First-principles data

Zn₃InAlO₆ [R3m, rhombohedral], -1% (0001) biaxial strain; DFT (PBEsol); mean atomic volume 11.3 Å^3/atom
RuFe3Si4 [R3], -0.5% biaxial strain in the (0001) plane; DFT (PBEsol) (remark: without LO-TO splitting); ω_max(Γ) 476 cm⁻¹
Ge2SeS [P4/mmm]; DFT (PBEsol); lowest zone-centre optic mode frequency (negative when imaginary) -113.2 cm⁻¹
Si₄CSn₃ [Pm, monoclinic], +0.8% [100] uniaxial strain; DFT (r2SCAN); calculated bandgap 0.00 eV